First-principles data

scission of surface-bound Ru(CO)$_2$ into surface-bound Ru(CO) and CO on Ru(0001) predosed with N to 3.9 atoms/nm², in-plane cell area 1.02 nm²
functional: r2SCAN+rVV10//rev-vdW-DF2
remark: the same calculation in rev-vdW-DF2 missed its lab check on clean surfaces' barriers; the barrier may be too high, as the path starts above the reactants' lowest state; the search may have missed a lower arrangement of the layer
activation barrier from the adsorbed reactant: 0.64 eV
reverse activation barrier from the separately adsorbed products: 0.41 eV
energy of the transition state less that on the clean surface, both relative to the gas: 0.80 eV